MgZnSe2 in P-4m2 | PBEsol | atomic volume 24.2 Å3/atom
KAg2PSe4 in I-42m | r2SCAN+D4 | atomic volume 25.6 Å3/atom
Mg2Zn4SbAs3 in Cm | PBEsol | atomic volume 19.8 Å3/atom
Al2SiS in I-42d, under uniaxial strain of +1% in the [100] direction | r²SCAN | atomic volume 21.6 Å3/atom
AlGa3Sb4 in P-43m | PBEsol | atomic volume 28.7 Å3/atom
Pd3Au in I4/mmm, -1.5% (100) biaxial strain | r2SCAN+D3(BJ) | atomic volume 15.2 Å3/atom
Ti4WCo5 in P4/mmm | SevenNet-0 (machine-learned potential) | atomic volume 13.1 Å3/atom
chalcopyrite ZnSiP2 in I-42d | r²SCAN | atomic volume 18.9 Å3/atom